DFT results

Q: What does rev-vdW-DF2 give for Hf(NMe2)4 adsorbed on bare CoSi2(111), ending in a Si-Co-Si trilayer (adsorbed without dissociation, 0.91/nm²)?
A: The shortest adsorbate–surface N–Si distance is 1.89 Å.